DFT results

## HfS2 (R-3m), +0.5% uniaxial strain along [0001]
PBE0 results
theoretical minimum direct band gap: 3.731 eV

## TaAuCuZn (F-43m)
PET-OMat-S (machine-learned potential) results
Voigt–Reuss–Hill shear modulus: 24.81 GPa
polycrystalline Young's modulus (Hill): 70.56 GPa
single-crystal elastic constant C11: 159.4 GPa
single-crystal elastic constant C12: 147.0 GPa
single-crystal elastic constant C44: 56.37 GPa
Poisson's ratio (Voigt–Reuss–Hill average): 0.422